DFT results

Calculations on an arsenic dopant on a nitrogen site neighboring the hydrogen interstitial in wurtzite gallium nitride [P63mc, no. 186] (charge 0, spin 1/2, about Cs symmetry, nucleus: N with 1 H at 1.06 Å and 3 Ga at 1.90 Å, 2.87 Å from the atom with the most spin) with r²SCAN on HSE06 geometries (remark: this charge is never the stable one; in a test radical the isotropic part was over 25% off the all-electron value) yield a ¹⁴N isotropic hyperfine coupling constant of 60.1 MHz and a ¹⁴N anisotropic hyperfine constant b (A∥ = a + 2b) of 8.95 MHz.
With DD-PBE0 on HSE06 geometries, we obtain for Sc on Al's site next to a vacancy of N in wurtzite AlN [P63mc] (charge -2, spin 1/2, about C1 symmetry, nucleus: N with 4 Al at 1.86 to 1.97 Å, 3.53 Å from the atom with the most spin) a ¹⁴N isotropic hyperfine coupling constant of 26.3 MHz, a ¹⁴N anisotropic hyperfine constant b (A∥ = a + 2b) of 2.26 MHz and a local spin population from Voronoi analysis of 0.058 electrons.
With PBEsol on HSE06 geometries, we obtain for a carbon dopant on a boron site neighboring a nitrogen-site vacancy in hexagonal boron nitride (at the measured lattice, charge -1, spin 1/2, about C1 symmetry, nucleus: N with 3 B at 1.44 to 1.47 Å, 2.83 Å from the atom with the most spin) (remark: this charge is never the stable one) a ¹⁴N isotropic hyperfine coupling constant of 0.25 MHz, a ¹⁴N anisotropic hyperfine constant b (A∥ = a + 2b) of 1.78 MHz, a ¹⁴N quadrupole coupling constant e²qQ/h of -0.74 MHz and a local spin population from Voronoi analysis of 0.033 electrons.